When orthorhombic nickel monosilicide in No. 62 (MnP-type cell with c > a > b, [010] shear loading on (101), otherwise stress-free) is calculated with RPBE (remark: not checked against measurements; not well converged with the k-mesh, so an early peak may not be real), the critical engineering shear strain at the stress peak is 11.4 %.